Calculated properties

| crystal | symmetry | functional | average volume per atom [Å^3/atom] |
|---|---|---|---|
| NaAcMg$_{4}$Zn$_{12}$N$_{12}$ | R3 | r²SCANh | 11.8 |